{"compound": "Mg2MnO4", "space_group": "Cmmm", "method": "r2SCAN+U", "mean spins with what they induce (Mn) [μB]": 3}
{"compound": "Li2RuF6", "space_group": "P4_2/mnm", "method": "r2SCAN meta-GGA", "mean spins with what they induce (Ru) [μB]": 2}